Calculated properties

At the r²SCAN level, interstitial O at the asymmetric 48.9° Σ51 (1 -4 0)/(-10 -2 7) grain boundary in bcc Mo (MLFF-screened site, rank 102 out of 121 counting from the most stable, areal solute concentration 0.81 atoms/nm²) (remark: not checked against measurements) shows a solute segregation energy with respect to the most stable solute site in bulk Mo (negative for attraction) of -0.55 eV.